When MoPt2-type Ni2V (no grain boundaries, completely diffuse surface scattering, orientation average) is calculated with r2SCAN + a Boltzmann size-effect model (remark: not checked against measurements; its bulk resistivity comes from a calculation that missed its lab check), the line resistivity at 295 K (5 nm CD, aspect ratio 1) is 46.1 μΩ·cm, the line resistivity at 295 K (10 nm CD, aspect ratio 1) is 33.8 μΩ·cm, the line resistivity at 295 K (20 nm CD, aspect ratio 1) is 27.6 μΩ·cm and the line resistivity at 295 K (50 nm CD, aspect ratio 1) is 24.1 μΩ·cm.